Simulation summary

compound & case & theory & remark & result \\
\hline
beta-Si₃N₄ (10-10) (clean surface) & C atom (in CH3; bonded to 3 H, and to Si of the surface; one of 2 alike) of reacted AlMe3 (split into CH3Al (on N) and 2 × CH3 (on Si)), at a coverage of 0.76/nm² & r²SCAN+rVV10 & other products may be lower & interatomic distance between bonded C and H atoms 1.09 Å; distance from adsorbate C to the bonded surface Si atom 1.84 Å; perpendicular height above the outermost heavy atom of the adsorbate-free substrate 2.4 Å \\
clean Ge(100)-p(2×2) with buckled dimers & C atom (in CH2; bonded to 2 H, and to 2 Ge of the surface) of reacted CH2 (inserted into a surface Ge-Ge bond), at a coverage of 0.78/nm² & r²SCAN+rVV10 & other products may be lower & interatomic distance between bonded C and H atoms 1.09 Å; distance from C to the nearest surface Ge atom 1.91 Å; longest adsorbate–surface C–Ge bond 2.08 Å; perpendicular height above the outermost heavy atom of the adsorbate-free substrate 0.8 Å \\